{"formula": "P42/mnm SnO2 with [Pb_Sn] = 1.7×10²¹ cm⁻³ (6.25% of Sn sites)", "case": "periodic array of neutral dopants, at the undoped r2SCAN lattice", "xc": "DFT (r2SCAN)", "remark": "not checked against measurements", "direction-averaged linear strain of the lattice at zero stress [%]": 0.308, "Δc/c upon cell relaxation [%]": 0.363, "relative linear expansion perpendicular to c expected on cell optimization [%]": 0.281, "fractional lattice constant change divided by dopant number density [Å^3]": 1.79, "calculated band gap change due to dopant-induced lattice strain alone [eV]": -0.109}
{"formula": "a-In-Zn-O (cation ratio In:Zn = 1:3)", "case": "O atom (bonded to 1 In and 3 Zn; 2.75 Å from the defect) at an O vacancy holding one H (charge +1; as H on metal; the missing O was bonded to 1 In and 3 Zn; nearest metals In at 1.9 Å, Zn at 2.0 Å, Zn at 2.0 Å, Zn at 2.3 Å and Zn at 3.4 Å)", "xc": "LAK on r²SCAN geometries", "remark": "such values missed their lab check; a learned potential made the glass; includes a lasting rearrangement of the glass", "C_Q(¹⁷O) [MHz]": 3.86}
{"formula": "MgCu4In", "sg": "F-43m, #216", "case": "(001) top surface, current in that plane and perpendicular to [110], single crystal with fully diffuse surfaces", "xc": "r²SCAN + a Boltzmann size-effect model", "remark": "not checked against measurements; its bulk resistivity comes from a calculation that missed its lab check", "film resistivity ρ at t = 5 nm, T = 295 K [μΩ-cm]": 14.9, "film resistivity ρ at t = 10 nm, T = 295 K [μΩ-cm]": 12.3, "film resistivity ρ at t = 20 nm, T = 295 K [μΩ-cm]": 10.7}
{"formula": "gas-phase electron-impact dissociative ionization e + SnHBr2 → SnHBr⁺ + Br + 2e", "xc": "B2GP-PLYP-D3(BJ)//ωB97X-D3(BJ)", "remark": "not checked against measurements", "thermochemical threshold Eth(0 K) [eV]": 10.82}
{"formula": "CH3I/Al3Sc(111) with mixed Al/Sc termination", "xc": "detailed balance with unit sticking on rev-vdW-DF2", "remark": "this method missed its lab check on binding energies", "log10 k_des (s⁻¹) at 200 °C": 7.3, "log10 k_des (s⁻¹) at 300 °C": 8.6, "log10 k_des (s⁻¹) at 400 °C": 9.4}
{"formula": "rutile-type TiO2 with 1 Nd on the Ti sublattice and 1 F on the O sublattice per 8-formula-unit cell", "case": "lowest arrangement found, stress-free, space group P1", "xc": "r²SCAN+rVV10", "remark": "not checked against measurements; the rutile cell is partly reconstructed", "ECN of Nd": 6, "max. Nd displacement from ideal site [Å]": 0.48, "max. O displacement from ideal site [Å]": 0.52, "max. F displacement from ideal site [Å]": 0.28}
{"formula": "gas-phase dissociative ionization e⁻ + SnCl3(NMe2) → SnCl2(NMe2) + Cl⁺ + 2 e⁻", "xc": "r²SCAN-D4//ωB97X-D3(BJ)", "remark": "not checked against measurements", "thermochemical threshold Eth(0 K) [eV]": 16.12}
{"formula": "gas-phase reaction TeF2 + NH3 → TeF(NH2) + HF", "xc": "r²SCAN-D4//PBE0-D3(BJ)", "remark": "not checked against measurements", "molar enthalpy of reaction, Δ_rH_m, at 298 K [kJ mol⁻¹]": -6.3}
{"formula": "Li interstitial in a-Si3N4", "case": "charge +1, mean over cells' lowest sites", "xc": "DFT (r2SCAN)", "remark": "this method missed its lab check; a learned potential made the glass; the guest binds to a flaw of the glass in some cells", "shortest interatomic distance from Li [Å]": 1.93}
{"formula": "α-cristobalite SiO2(101) with 4.9 single silanols per nm²", "case": "etch step (*O)3Si(OH) + HF(g) + HF(g) → (*O)2SiF(OH) + *OH + HF(g) (HF breaking the Si-O back bond, with a second HF as the proton's relay), 1.63 nm² cell", "xc": "r²SCAN+rVV10", "remark": "not checked against measurements", "co-adsorption energy of both molecules before reaction (negative if bound) [eV]": -1.37, "energy of reaction between the separated reactants and the separated products [eV]": -0.05, "overall reaction energy at the most favorable site found, separated reactants to separated products [eV]": -0.47, "reaction energy from the separated reactants to the adsorbed products, before desorption [eV]": -0.67}
{"formula": "bond scission of adsorbed CHCHCCHCH that gives CHCHCCHC* and H* on nickel (111)", "xc": "r²SCAN+rVV10//rev-vdW-DF2", "remark": "not checked against measurements", "ΔrE for separately adsorbed species [eV]": 0.14}
{"formula": "complex of Zr(C2H5)Cl3 with Zn(C2H5)Cl formed when ZrCl4 and Zn(C2H5)2 exchange ligands in the gas phase", "case": "singlet", "xc": "r²SCAN-D4//ωB97X-D3(BJ)", "remark": "not checked against measurements", "enthalpy relative to the separated reactants at 298 K [kJ mol⁻¹]": -51.4}
{"formula": "amorphous In-Ga-Zn oxide (In:Ga:Zn = 3:1:1)", "case": "O atom (bonded to 3 In and 1 Ga; 2.82 Å from the defect) at an O vacancy holding one H (charge +1; as H on metal; the missing O was bonded to 2 In and 1 Ga; nearest metals Ga at 1.6 Å, In at 2.2 Å, In at 2.6 Å, In at 3.2 Å and In at 3.6 Å)", "xc": "HSE06 on r²SCAN geometries", "remark": "such values missed their lab check; a learned potential made the glass", "C_Q(¹⁷O) [MHz]": 3.97}
{"formula": "tantalum disilicide", "sg": "P6_222, #180", "case": "Co incorporated on the Si sublattice", "xc": "DFT (r2SCAN)", "remark": "not checked against measurements", "dissolution energy of Co with elemental bulk Co and Si as reference states [eV]": 1.00}
{"formula": "amorphous In-Ga-Zn oxide (In:Ga:Zn = 1:3:2)", "case": "O atom (bonded to 1 In, 2 Ga and 1 Zn; 3.43 Å from the defect) at interstitial H (charge +1; as a hydroxyl; nearest metals Ga at 2.4 Å, Ga at 2.5 Å, Ga at 2.5 Å, Ga at 2.7 Å and In at 3.2 Å)", "xc": "LAK on r²SCAN geometries", "remark": "such values missed their lab check; a learned potential made the glass; the sign means little, as η is near 1", "C_Q(¹⁷O) [MHz]": -3.16}
{"formula": "ion-pair production in the gas phase (e + NH2I → NHI⁺ + H⁻ + e)", "xc": "ωB97M-V//ωB97X-D3(BJ)", "remark": "not checked against measurements; a ground state's spin is unsure", "thermochemical threshold Eth(0 K) [eV]": 12.87}
{"formula": "bare silicon (001) surface with a 2×1 reconstruction", "case": "band of the wag of H bonded to Ge and Si (mixed with the torsion of GeH2 bonded to Ge; one mode per cell) at the reacting site after the step Ge2H6(g) → Ge2H5* + H* (at neighbouring atoms of two dimers in one row (bare Si and bare Si)), 2.4 nm² cell", "xc": "DFT (PBEsol)", "remark": "the product may have lower forms", "vibrational frequency in the harmonic approximation [cm⁻¹]": 718}
{"formula": "gas-phase reaction MoO2Cl → MoOCl + O", "xc": "a collision-limit estimate on r²SCAN-D4//PBE0-D3(BJ) with Lindemann falloff", "remark": "not checked against measurements", "common logarithm of an upper bound to k in s⁻¹ at 300 °C, N2 bath gas at 100 Pa": -43.0}
{"formula": "CH3CNHCH2* → CH3CNCH2* + H* on Ni/Si-terminated NiSi(111)", "xc": "optB88-vdW//rev-vdW-DF2", "remark": "the same calculation in rev-vdW-DF2 missed its lab check", "activation energy (Ea) relative to the adsorbed reactant state [eV]": 1.12}
{"formula": "loss of one H atom from adsorbed CH3CH to the surface, forming CH2CH* and H*, on Si-terminated NiSi2(111)", "xc": "harmonic transition-state theory on rev-vdW-DF2", "remark": "this method missed its lab check on barriers", "log10 of the forward rate constant in s⁻¹ at 200 °C": 7.9, "log10 of the forward rate constant in s⁻¹ at 300 °C": 8.8, "log10 of the forward rate constant in s⁻¹ at 400 °C": 9.5, "log10(k_rev/s⁻¹) at 300 °C, per site at unit coverages": 6.9}
{"formula": "β-Si3N4(0001) with 6.0 NH2 and 6.0 NH per nm²", "case": "surface N atom (bonded to Si, and to Ta of the adsorbate; accepting an H bond from N; level with the adsorbate-free surface's top heavy atom) beside the adsorbed product of the step N-TaCl4* + NH3 → N-TaCl3(NH2)* + HCl (earlier: TaCl5 binds at N-H and loses Cl as HCl), coverage 0.67 per nm²", "xc": "PBEsol ΔSCF on r²SCAN+rVV10 geometries", "remark": "its lab check passed, but had no case like this; the product may have lower forms", "EB(N 1s) (adsorbate-free surface E_vac = 0, calibrated to one experimental line) [eV]": 400.26, "ΔBE(N 1s) vs. the substrate peak [eV]": -0.29}
{"formula": "interstitial molecular O2 in amorphous In-Ga-Zn-O with In:Ga:Zn of 2:1:1", "case": "at a site beside a void where it rests at charge 0 as a triplet O2 molecule, with O bonded to Zn at 2.43 Å, and O bonded to no metal, Fermi level at the conduction band minimum, against O2 gas", "xc": "DFT (r2SCAN)", "remark": "a learned potential made the glass; not checked against measurements, and a related check on crystals missed; without dispersion; one site in one model; in a larger cell the conduction band may take its electrons", "energy required to form the defect in charge state -1 [eV]": 0.19}
{"formula": "gas-phase dissociative ionization e⁻ + Hf(NMe2)3(OMe) → Hf(NMe2)3 + OCH3⁺ (rearranged) + 2 e⁻", "xc": "r²SCAN-D4//ωB97X-D3(BJ)", "remark": "not checked against measurements", "thermochemical threshold Eth(0 K) [eV]": 12.48}
{"formula": "pristine (-111) facet of m-HfO2", "case": "surface Hf atom (bonded to 6 O, and to N of the adsorbate; 1.3 Å below the adsorbate-free surface's top heavy atom) beside intact adsorbed pyridine, coverage 0.76 per nm²", "xc": "HSE06 ΔSCF on r²SCAN+rVV10 geometries", "remark": "its lab check passed, but had no case like this; its calibration, in a metal, may not carry over; less sure for a transition metal in a compound", "EB(Hf 4f7/2) (adsorbate-free surface E_vac = 0, calibrated to one experimental line) [eV]": 21.58}